We ran r2SCAN on monoclinic K3VMo3O13·2H2O [C2/m] and found that its ΔHf is -2.0 eV per atom.
We ran r2SCAN on MgBH2F2(BF4) [P1] and found that its ΔHf is -2.5 eV per atom.